DFT-PBEsol gives GaBPSb in P3m1, No. 156 an elastic constant C13 of 26.49 GPa, an elastic constant C33 of 235.0 GPa, an elastic constant C44 of 47.36 GPa, a Poisson's ratio (Hill average) of 0.212, a Vickers hardness (empirical estimate) of 9.839 GPa and a longitudinal speed of sound in a polycrystal of 5.915 km/s.